DFT-r2SCAN run on famatinite-type Cu3AsSe4, strained +4.5% in shear between [110] and [001] (remark: without LO-TO splitting) finished: highest zone-center phonon = 232 cm-1
DFT-PBEsol run on Ti2TaWC4 [#10] finished: elastic Debye temperature = 702.7 K
SOGGA run on CaGa2Sb2O7 [#155] (remark: doubtful: it includes the strain energy of another functional's geometry) finished: formation energy = -1.9 eV/atom
DFT-r2SCAN run on RaAuSeF [P4/nmm], -0.5% biaxial strain in the (110) plane finished: lowest optical phonon at the zone centre (negative if imaginary) = -66.03 cm⁻¹
DFT-r2SCAN run on Ca4Au4As3P [#8] (remark: doubtful) finished: bulk modulus = 71 GPa
r2SCAN+SOC run on Sc2CrAuC [#123], at 4 gigapascals finished: magnetic moment = 0.5 μB/atom
DFT (LDA) run on In4PAs2Sb [#111] (remark: without LO-TO splitting) finished: highest zone-center phonon = 294 cm-1
DFT-r2SCAN run on AuIn5 [P4/mmm] (remark: without LO-TO splitting) finished: highest zone-center phonon = 105 cm-1